First-principles data

Calculations on the aqueous cleavage of the Si-O bond of Si(OSiH3)2(OH)-OSiH3 (a cluster model of SiO2) by OH⁻ with N(CH3)4⁺ (3 further explicit waters, etchant at 1 mol/L, its parts already together, associative path) with r²SCAN-D4/SMD//B3LYP-D4 (remark: this method missed its lab check) yield a Gibbs free energy of activation ΔG‡ at 25 °C for the greatest climb from the reactants or any previously reached minimum of 65.5 kJ/mol and a log10(k_Eyring/s⁻¹) per bond at 25 °C with 1 mol/L pre-associated etchant of 1.3.
Calculations on the reaction of the F⁻ anion with the silicon nitride model compound Si(OH)3-NH2 to break the Si–N bond under aqueous conditions (3 further explicit waters, etchant at 1 mol/L, an alternative to the lowest path found, associative path) with LC-ωPBE-D3(BJ)/SMD//B3LYP-D4 (remark: this method missed its lab check; ωB97M-V's Si-N barriers are far below those from measured etch rates) yield a Gibbs free energy of activation ΔG‡ at 25 °C for the greatest climb from the reactants or any previously reached minimum of 68.3 kJ/mol.
With PBE0-D3(BJ)/SMD//B3LYP-D4, we obtain for the aqueous cleavage of the Si-C bond of Si(CH3)2(OH)-CH3 (a cluster model of a low-k organosilicate) by HF (3 further explicit waters, etchant at 1 mol/L, an alternative to the lowest path found, direct path with no adduct) (remark: this method missed its lab check) a Gibbs free energy of activation ΔG‡ at 25 °C for the greatest climb from the reactants or any previously reached minimum of 179.3 kJ/mol.
Calculations on the oxidation of the Si–Si bond in the silicon cluster model Si(SiH3)2F-SiH3 by HO2⁻ in aqueous solution (3 further explicit waters, etchant at 1 mol/L, multistep oxidation) with LC-ωPBE-D3(BJ)/SMD//B3LYP-D4 (remark: this method missed its lab check; rough, as its top isn't a saddle) yield a Gibbs energy of activation at 25 °C taken as the largest increase from the reactants or any preceding minimum on or off the reaction path of 43.5 kJ/mol and a log10 of the Eyring rate constant per bond (s⁻¹) at 25 °C and 1 M etchant of 5.2.
Calculations on silicon–carbon bond cleavage by HF under aqueous conditions for SiC or SiCO modeled as the cluster Si(OH)3-CH2SiH3 (4 further explicit waters, etchant at 1 mol/L, dissociative path) with r²SCAN-D4/SMD//B3LYP-D4 (remark: this method missed its lab check) yield a Gibbs free energy of activation ΔG‡ at 25 °C for the greatest climb from the reactants or any previously reached minimum of 140.8 kJ/mol and a log10 of the Eyring rate constant per bond (s⁻¹) at 25 °C and 1 M etchant of -11.9.
With LC-ωPBE-D3(BJ)/SMD//B3LYP-D4, we obtain for the hydrolysis of the Si-Si bond in SiH(SiH3)2-SiH3 (a cluster model of silicon) in aqueous solution (3 further explicit waters, in pure water, direct path with no adduct) (remark: this method missed its lab check) a Gibbs free energy of activation ΔG‡ at 25 °C for the greatest climb from the reactants or any previously reached minimum of 153.4 kJ/mol and a log10(k_Eyring/s⁻¹) per bond at 25 °C in pure water of -14.1.
With LC-ωPBE-D3(BJ)/SMD//B3LYP-D4, we obtain for the aqueous oxidation of the Si-Si bond of Si(SiH3)(SnH3)(OH)-SiH3 (a cluster model of SiGeSn) by peracetic acid (3 further explicit waters, etchant at 1 mol/L, multistep oxidation) (remark: this method missed its lab check) a Gibbs free energy of activation ΔG‡ at 25 °C for the greatest climb from the reactants or any previously reached minimum of 106.6 kJ/mol and a log10 of the Eyring rate constant per bond (s⁻¹) at 25 °C and 1 M etchant of -5.9.
Calculations on the aqueous cleavage of the Si-O bond of Si(CH=CH2)(OH)2-OSiH3 (a cluster model of a low-k film or a silane's monolayer) by acid hydrolysis with H3O⁺ (3 further explicit waters, etchant at 1 mol/L, an alternative to the lowest path found, direct path with no adduct) with LC-ωPBE-D3(BJ)/SMD//B3LYP-D4 (remark: this method missed its lab check; probably too high, as the hydronium must stay beside the bond) yield a Gibbs free energy of activation ΔG‡ at 25 °C for the greatest climb from the reactants or any previously reached minimum of 102.3 kJ/mol.